Computed values

[HISS] diamond cubic Si (space group Fd-3m), Ag on Si's site, net spin 1 μB at charge 0 and 2 μB at charge -1 (remark: the spin is unsure; other motions may carry the capture; the carrier changes its orbital on the way; such barriers missed their lab check, and real ones can be far lower): Marcus barrier for hole capture in charge state -1 = 1.07 eV
[DFT-HSE06] monoclinic ZrO2 (space group P21/c), Cr on Zr's site, net spin 3 μB at charge -1 and 4 μB at charge -2 (remark: one vibration describes it poorly; the host also self-traps holes; such barriers missed their lab check, and real ones can be far lower): Marcus barrier for hole capture in charge state -2 = 1.09 eV
[HISS] m-hafnia, complex formed by a H interstitial and a N interstitial (H_{i}–N_{i}), spin magnetic moments of 1 and 0 μB in charge states +3 and +2, respectively, metastable in charge state +2 (remark: the pair isn't bound at some charges; other motions may carry the capture; such barriers missed their lab check, and real ones can be far lower): electron capture barrier from Marcus theory (initial charge state +3) = 0.52 eV
[DFT-HSE06] beta-Si3N4 (space group P63/m), Mg on Si's site next to a vacancy of N, on the N site with 3 Si neighbours at a mean 1.73 Å, net spin 1 μB at charge 0 and 0 μB at charge -1 (remark: one charge is never the lowest (negative U); the carrier changes its orbital on the way; from an extrapolated curve; such barriers missed their lab check, and real ones can be far lower): electron capture barrier from Marcus theory (initial charge state 0) = 1.90 eV, classical thermal barrier for hole capture from the 1D configuration-coordinate model, starting charge state -1 = 0.03 eV, Marcus barrier for hole capture in charge state -1 = 0.04 eV
[DFT-HSE06] 4H-silicon carbide, Au-on-Si substitution (Au_{Si}), at a hexagonal (h) Si lattice site, total spin moment 2 μB in the +1 charge state and 3 μB in the 0 charge state (remark: such barriers missed their lab check, and real ones can be far lower): Marcus barrier for hole capture in charge state 0 = 0.07 eV
[DFT-HSE06] wurtzite GaN (space group P63mc), interstitial W, net spin 1 μB at charge +3 and 2 μB at charge +2, in a metastable form at charge +2 (remark: such barriers missed their lab check, and real ones can be far lower): electron capture barrier from Marcus theory (initial charge state +3) = 0.08 eV, Marcus barrier for hole capture in charge state +2 = 0.82 eV
[DFT-r2SCAN] alpha-quartz silica, Au interstitial (Au_{i}), total magnetic moment 0 μB for q = +1 and 1 μB for q = 0 (remark: one charge is never the lowest (negative U); the carrier changes its orbital on the way; such barriers missed their lab check, and real ones can be far lower): electron capture barrier from Marcus theory (initial charge state +1) = 0.06 eV, classical thermal barrier for hole capture from the 1D configuration-coordinate model, starting charge state 0 = 1.69 eV, Marcus barrier for hole capture in charge state 0 = 0.79 eV
[HISS] monoclinic gallium(III) oxide, Ga vacancy (V_{Ga}), Ga site with O coordination number 4 and average bond distance 1.84 Å, supercell moment 1 μB for charge 0, 2 μB for charge -1, metastable atomic arrangement for charge 0 (remark: one charge is never the lowest (negative U); may be a broken-symmetry spin state; other motions may carry the capture; such barriers missed their lab check, and real ones can be far lower): electron capture barrier from Marcus theory (initial charge state 0) = 0.81 eV
[HISS] ordered Hf0.5Zr0.5O2 (space group Pc), Mg-on-Hf substitution (Mg_{Hf}), total magnetic moment 1 μB for q = -1 and 0 μB for q = -2 (remark: one charge is never the lowest (negative U); the host also self-traps holes; such barriers missed their lab check, and real ones can be far lower): Marcus barrier for hole capture in charge state -2 = 0.00 eV